Calculated properties

Ni(dmap)2 adsorbed on Al-terminated NiAl(100), dmap: 1-dimethylamino-2-propoxide | detailed balance with unit sticking on rev-vdW-DF2 (remark: this method missed its lab check on binding energies; a bond is so stretched that an adsorbate may be little more than its pieces) | log10 k_des (s⁻¹) at 200 °C: -42.0 | log10 k_des (s⁻¹) at 300 °C: -31.5 | log10 k_des (s⁻¹) at 400 °C: -24.1
NiI2 adspecies on the Al termination of Ni2Al3(10-11) | detailed balance with unit sticking on RPBE//rev-vdW-DF2 (remark: the same calculation in rev-vdW-DF2 missed its lab check on binding energies) | log10 k_des (s⁻¹) at 200 °C: -30.0 | log10 k_des (s⁻¹) at 300 °C: -21.8 | log10 k_des (s⁻¹) at 400 °C: -16.0